AsCl3 (#148) | r2SCAN+D3(BJ) | computed bandgap energy 4.05 eV
Sc3InN4 (#15) | HSE06 | computed bandgap energy 2.14 eV